Calculations on half-Heusler lanthanum platinum bismuthide with PET-OMAD-S (machine-learned potential) yield an average volume per atom of 27 A^3/atom.
Calculations on Sr2MgAg in P4mm with OFR2 yield an average volume per atom of 33 A^3/atom.